Crystal  Symmetry  Theory  Remark  Electron effective mass m* [m_e]
ordered AgMgInTe<sub>0.5</sub>Se<sub>2.5</sub>  P1  r²SCAN  -  0.13
SnSrSe<sub>2</sub>  Cm  GLLB-SC  -  0.22
Zn<sub>2</sub>HgMg<sub>3</sub>S<sub>2</sub>Se<sub>4</sub>  P1  LDA  -  0.14
ordered Bi<sub>2</sub>Te<sub>0.5</sub>Se<sub>2.5</sub>  Cm  LDA  doubtful: the gap is so narrow that the bands may be inverted  0.13
GaSbTeO<sub>6</sub>  P312  PBEsol  -  0.29
AgSiSb  R3m  PBEsol  doubtful: the gap is so narrow that the bands may be inverted  0.20
ordered Ga<sub>0.625</sub>Al<sub>0.375</sub>Te<sub>0.125</sub>Se<sub>0.875</sub>  P3m1  rVV10  doubtful: the gap is so narrow that the bands may be inverted  0.10
ordered AlP<sub>0.2</sub>Sb<sub>0.8</sub>  I-4  PBEsol  doubtful  0.33